Calculated properties

Calculations on a neutral vacant indium site in rhombohedral In<sub>2</sub>PbMnCl<sub>6</sub> in R-3 (30 atoms per supercell) with PBEsol+SOC yield a net μ<sub>spin</sub> per cell of 13.99 μB, a largest atomic spin magnetic moment of 4.292 μB and a maximum on-site orbital magnetic moment (absolute value) of 0.007 μB.
Calculations on iron substituting for selenium (site 1 of 2) in β-SeO<sub>2</sub> in Pmc2<sub>1</sub> (Fe doping level: 6.25%) with EV93 yield a net μ<sub>spin</sub> per cell of 3.999 μB and a largest atomic spin magnetic moment of 3.047 μB.